Computed values

We ran r2SCAN+rVV10 on diamond(100)-(2×1), with one H on each dimer atom, after adsorbing 1.0 O per nm² (lateral cell area of 1.01 nm²) (remark: a rebuilt layer, which a real surface needn't reach; from a provisional projection) and found that its mean O-C ICOHP (added O bonded to 2 C) is -11.69 eV and its mean O-C bond order ICOBI (added O bonded to 2 C) is 0.94.